{"compound": "gaseous SbCl2(NHtBu)", "system": "name: (tert-butylamido)dichloroantimony", "method": "ωB97M-V//ωB97X-D3(BJ)", "Sb 5p character of the excess-electron orbital in the relaxed anion [%]": 74, "N 2p character of the excess-electron orbital in the relaxed anion [%]": 12, "Cl 3p character of the excess-electron orbital in the relaxed anion [%]": 9, "excess-electron orbital RMS radius (optimised anion) [Å]": 2.0}